Simulation summary

non-crystalline SiO2 with Si-CH3 groups at 4.1 per nm², one impact of a neutral 25 eV Ar atom, incident along the normal, on a line that passes 1.54 Å from O 3.2 Å below the top and 1.40 Å from O 5.8 Å below the top, slab at 0 K, depths below the host's highest atom, negative above it by r²SCAN molecular dynamics (remark: the total energy wasn't well conserved; one trajectory, not a mean; a learned potential made the glass) -> potential energy gained by the system at time 36.7 fs 1.28 eV, potential energy gained by the system at time 42.9 fs 3.43 eV, potential energy gained by the system at time 72.2 fs 14.65 eV, potential energy gained by the system at time 106.7 fs 13.19 eV, potential energy gained by the system at time 243.2 fs 6.93 eV, potential energy gained by the system at time 340.7 fs 5.19 eV
Si(100)-(2×1) with Br-saturated dimers (1 Br on each dimer Si), one impact of a neutral 25 eV Xe atom, incident along the normal, on a line that passes 0.93 Å from Br 2.1 Å above the top and 0.70 Å from Si at the top, slab at 0 K, depths below the host's highest atom, negative above it by r²SCAN molecular dynamics (remark: one trajectory, not a mean) -> potential energy gained by the system at time 409.3 fs 12.92 eV, potential energy gained by the system at time 535.3 fs 10.47 eV
fluorinated α-Al2O3(0001), 15.3 F nm⁻² in bridging sites, recoil ejection of O from the surface, kick 25° from the outward normal at a random open azimuth to the O atom, which has 4 O-Al bonds to the surface and lies 2.07 Å below the highest atom, 1.37 nm² cell at 0 K, one trajectory after a recoil of 20.51 eV by r²SCAN molecular dynamics -> potential energy gained by the system at time 67.84 fs 16.79 eV, potential energy gained by the system at time 85.84 fs 16.46 eV, potential energy gained by the system at time 103.58 fs 15.67 eV
structurally reorganized variant of NH2- and NH-bearing amorphous Si3N4, recoil ejection of N from the surface, kick along the outward normal to the N atom, which has 3 N-Si bonds to the surface and lies 2.80 Å below the highest atom, 1.16 nm² cell at 0 K, one trajectory after a recoil of 11.79 eV by r²SCAN molecular dynamics (remark: a learned potential made the glass) -> potential energy gained by the system at time 74.35 fs 9.89 eV